According to ωB97X-D3(BJ), the gas-phase reaction Si(OCH3)3(CH2CH2CH3) + Si(OH)(OSiH3)3 → Si(OCH3)2(CH2CH2CH3)(OSi(OSiH3)3) + CH3OH (second reactant: a molecular model of a lone silanol; surface modeled: silica) has an activation entropy at 298 K and 1 bar (from separated reactants, singlet path) of -261.7 J/(mol K) and a zero-point contribution to the activation enthalpy (from separated reactants, singlet path) of 2.7 kJ/mol. According to ωB97X-D3(BJ), the gas-phase oxidative addition IrCp(CO) + CH4 → IrH(CH3)Cp(CO) has an activation entropy at 298 K and 1 bar (from separated reactants, triplet path) of -120.1 J/(mol K) and a zero-point contribution to the activation enthalpy (from separated reactants, triplet path) of -9.6 kJ/mol. According to ωB97X-D3(BJ), the gas-phase reaction Hf(N(CH3)2)3Cp + cyclo[NHSiH2NHSiH2] → Hf(cyclo[NSiH2NHSiH2])(N(CH3)2)3 + CpH (second reactant: a molecular model of a silazane ring of two Si; surface modeled: silicon nitride) (remark: a structure keeps a stray imaginary mode) has an activation entropy at 298 K and 1 bar (from separated reactants, singlet path) of -189.1 J/(mol K) and a zero-point contribution to the activation enthalpy (from separated reactants, singlet path) of -8.8 kJ/mol. According to ωB97X-D3(BJ), the gas-phase silylation Sc(MeCp)3 + SiH4 → Sc(MeCp)2(SiH3) + MeCpH (MeCpH: 1-methylcyclopentadiene) has an activation entropy at 298 K and 1 bar (from separated reactants, singlet path) of -153.2 J/(mol K) and a zero-point contribution to the activation enthalpy (from separated reactants, singlet path) of 1.7 kJ/mol. At the ωB97X-D3(BJ) level, the protonolysis reaction MoCl₅(g) + N₂H₄(g) → Mo(NH₂NH)Cl₄(g) + HCl(g) shows an activation entropy at 298 K and 1 bar (from separated reactants, doublet path) of -184.5 J/(mol K) and a zero-point contribution to the activation enthalpy (from separated reactants, doublet path) of -6.4 kJ/mol. At the ωB97X-D3(BJ) level, the gas-phase abstraction Al(CH3)3 + CH3 → Al(CH2)(CH3)2 + CH4 shows an activation entropy at 298 K and 1 bar (from separated reactants, doublet path) of -118.9 J/(mol K) and a zero-point contribution to the activation enthalpy (from separated reactants, doublet path) of -1.2 kJ/mol. At the ωB97X-D3(BJ) level, the gas-phase reaction HfCp2Cl2 + Si(OH)3(Si(OH)3) → Hf(Si(OH)3)Cp2Cl + SiCl(OH)3 (second reactant: a molecular model of an oxygen vacancy, which is an Si-Si bond; surface modeled: silica) (remark: another of the model's groups binds in the highest saddle, which may lie too low) shows an activation entropy at 298 K and 1 bar (from separated reactants, singlet path) of -221.6 J/(mol K) and a zero-point contribution to the activation enthalpy (from separated reactants, singlet path) of 6.7 kJ/mol. According to ωB97X-D3(BJ), the gas-phase silylation MoO2Cl2 + Si2Cl6 → MoO2(SiCl3)Cl + SiCl4 has an activation entropy at 298 K and 1 bar (from separated reactants, singlet path) of -197.7 J/(mol K) and a zero-point contribution to the activation enthalpy (from separated reactants, singlet path) of 2.3 kJ/mol. At the ωB97X-D3(BJ) level, the gas-phase protolysis IrCp(CO)2 + CH3OH → Ir(CH3O)(CO)2 + CpH shows an activation entropy at 298 K and 1 bar (from separated reactants, singlet path) of -166.1 J/(mol K) and a zero-point contribution to the activation enthalpy (from separated reactants, singlet path) of -8.1 kJ/mol. At the ωB97X-D3(BJ) level, the gas-phase reaction HN(CH3)2 + cyclo[NHSiH2NHSiH2] → CH3N(CH3)SiH2NHSiH2NH2 (second reactant: a molecular model of a silazane ring of two Si; surface modeled: silicon nitride) (remark: a structure keeps a stray imaginary mode) shows an activation entropy at 298 K and 1 bar (from separated reactants, singlet path) of -169.1 J/(mol K) and a zero-point contribution to the activation enthalpy (from separated reactants, singlet path) of -1.1 kJ/mol. According to ωB97X-D3(BJ), the protonolysis reaction GeCl₄(g) + CH₃OH(g) → GeCl₃OCH₃(g) + HCl(g) has an activation entropy at 298 K and 1 bar (from separated reactants, singlet path) of -152.6 J/(mol K) and a zero-point contribution to the activation enthalpy (from separated reactants, singlet path) of -3.9 kJ/mol. At the ωB97X-D3(BJ) level, the gas-phase reaction WCl5 + Si(OCH3)(OSiH3)3 → W(CH3O)Cl4 + SiCl(OSiH3)3 (second reactant: a molecular model of a methoxy group; surface modeled: silica) shows an activation entropy at 298 K and 1 bar (from separated reactants, doublet path) of -244.2 J/(mol K) and a zero-point contribution to the activation enthalpy (from separated reactants, doublet path) of 7.3 kJ/mol. According to ωB97X-D3(BJ), the silyl-transfer reaction Ga(C₂H₅)₃ + SiH₄ → Ga(C₂H₅)₂(SiH₃) + C₂H₆ in the gas phase has an activation entropy at 298 K and 1 bar (from separated reactants, singlet path) of -138.5 J/(mol K) and a zero-point contribution to the activation enthalpy (from separated reactants, singlet path) of 3.6 kJ/mol. At the ωB97X-D3(BJ) level, the ligand-exchange pathway from SnCl₄ + Al(C₂H₅)₃ to Sn(C₂H₅)Cl₃ + Al(C₂H₅)₂Cl in the gas phase shows an activation entropy at 298 K and 1 bar (from separated reactants, singlet path) of -186.2 J/(mol K) and a zero-point contribution to the activation enthalpy (from separated reactants, singlet path) of 7.1 kJ/mol. According to ωB97X-D3(BJ), the gas-phase reaction Si(CH3)3(N(CH3)2) + Si(OCH3)(OSiH3)3 → Si(CH3)3(OSi(OSiH3)3) + N(CH3)3 (second reactant: a molecular model of a methoxy group; surface modeled: silica) has an activation entropy at 298 K and 1 bar (from separated reactants, singlet path) of -244.6 J/(mol K) and a zero-point contribution to the activation enthalpy (from separated reactants, singlet path) of 5.3 kJ/mol. At the ωB97X-D3(BJ) level, the gas-phase silylation MoO2F2 + SiHCl3 → MoO2(SiCl3)F + HF shows an activation entropy at 298 K and 1 bar (from separated reactants, singlet path) of -158.0 J/(mol K) and a zero-point contribution to the activation enthalpy (from separated reactants, singlet path) of -5.1 kJ/mol. According to ωB97X-D3(BJ), the gas-phase abstraction Rh(MeCp)(chd) + H → Rh(cyclo[C(CH2)CHCHCHCH])(chd) + H2 (chd: 1,3-cyclohexadiene) has an activation entropy at 298 K and 1 bar (from separated reactants, doublet path) of -103.7 J/(mol K) and a zero-point contribution to the activation enthalpy (from separated reactants, doublet path) of -6.6 kJ/mol. At the ωB97X-D3(BJ) level, the gas-phase reaction CoCp(CO) + cyclo[NHSiH2NHSiH2] → CoH(cyclo[NSiH2NHSiH2])Cp(CO) (second reactant: a molecular model of a silazane ring of two Si; surface modeled: silicon nitride) (remark: a structure keeps a stray imaginary mode) shows an activation entropy at 298 K and 1 bar (from separated reactants, triplet path) of -155.8 J/(mol K) and a zero-point contribution to the activation enthalpy (from separated reactants, triplet path) of -12.1 kJ/mol. According to ωB97X-D3(BJ), the gas-phase silylation WOCl4 + SiHCl3 → WO(SiCl3)Cl3 + HCl has an activation entropy at 298 K and 1 bar (from separated reactants, singlet path) of -170.8 J/(mol K) and a zero-point contribution to the activation enthalpy (from separated reactants, singlet path) of -4.6 kJ/mol. According to ωB97X-D3(BJ), the gas-phase reaction Hf(N(CH3)2)3Cp + HOSiH2OSiH2OH → Hf(OSiH2OSiH2OH)(N(CH3)2)3 + CpH (path: proton relay through the neighboring OH; second reactant: a molecular model of a pair of neighbouring silanols; surface modeled: silica) has an activation entropy at 298 K and 1 bar (from separated reactants, singlet path) of -235.3 J/(mol K) and a zero-point contribution to the activation enthalpy (from separated reactants, singlet path) of -9.3 kJ/mol. According to ωB97X-D3(BJ), the gas-phase ligand exchange Al(CH3)2Cl + Si2H6 → AlH(CH3)2 + SiH3SiH2Cl has an activation entropy at 298 K and 1 bar (from separated reactants, singlet path) of -165.9 J/(mol K) and a zero-point contribution to the activation enthalpy (from separated reactants, singlet path) of 6.0 kJ/mol. According to ωB97X-D3(BJ) (ωB97X-V for some structures), the gas-phase reaction MoOF4 + HOSiH2OSiH2OH → Mo(OSiH2OSiH2OH)(OH)F4 (second reactant: a molecular model of a pair of neighbouring silanols; surface modeled: silica) has an activation entropy at 298 K and 1 bar (from separated reactants, singlet path) of -182.9 J/(mol K) and a zero-point contribution to the activation enthalpy (from separated reactants, singlet path) of -5.0 kJ/mol. At the ωB97X-D3(BJ) level, the ligand-exchange pathway from ZnCl₂ + SiH₂Cl₂ to ZnHCl + SiHCl₃ in the gas phase shows an activation entropy at 298 K and 1 bar (from separated reactants, singlet path) of -150.6 J/(mol K) and a zero-point contribution to the activation enthalpy (from separated reactants, singlet path) of 3.7 kJ/mol. According to ωB97X-D3(BJ), the gas-phase reaction MoO2Br2 + C6H5OH → MoO2(OC6H5)Br + HBr (second reactant: a molecular model of a phenolic hydroxyl; surface modeled: an oxidised carbon mask, or a resist) has an activation entropy at 298 K and 1 bar (from separated reactants, singlet path) of -176.0 J/(mol K) and a zero-point contribution to the activation enthalpy (from separated reactants, singlet path) of -13.0 kJ/mol.